First-principles data

formula	space group	theory	absorption of a small sphere in water (400 to 700 nm) [μm²/μm³]	absorption of a small sphere in water (700 to 1350 nm) [μm²/μm³]
Ti-W-Ga compound Ti2WGa	P4/mmm, tetragonal	r2SCAN	10	4.1
Mg-Nb-Co compound MgNb2Co2	P4/mbm, tetragonal	r2SCAN	9.0	3.5
Rh2ZrIn	I4/mmm	r2SCAN	12	5.3
platinum iridium sulfide (PtIr5S8)	F-43m, cubic	r2SCAN	11	12
barium indium bismuth phosphide (Ba2InBiP)	P21/m, monoclinic	r²SCAN+rVV10	12	4.7
HfV2	I4/mmm	r2SCAN	13	5.9
Nb-Au-In compound Nb4AuIn	Cmmm, orthorhombic	r2SCAN	12	4.2
Ti-Nb-Al compound Ti6Nb2Al	C2/m, monoclinic	r2SCAN	13	4.1
InSe3Si2Y6	C2/m, monoclinic	r²SCAN+rVV10	20	8.9
BiC2Sc4	R-3m, rhombohedral	r2SCAN	18	7.2
lanthanum titanium nitride (La3Ti2N6)	I4/mmm, tetragonal	r2SCAN	7.1	2.9
Zr-Ti-Ru compound ZrTi5Ru6	Immm, orthorhombic	r2SCAN	6.9	3.1
Ca-Mg-Ga compound Ca3MgGa	Cmcm, orthorhombic	r2SCAN	33	5.5
dicopper antimonide	P4/nmm, tetragonal	r2SCAN	14	6.0
Mg-Pd-Au compound MgPd4Au3	I4/mmm, tetragonal	r2SCAN	20	5.0
Ta-Nb-V-Rh compound TaNbVRh	P4mm, tetragonal	r2SCAN	12	3.2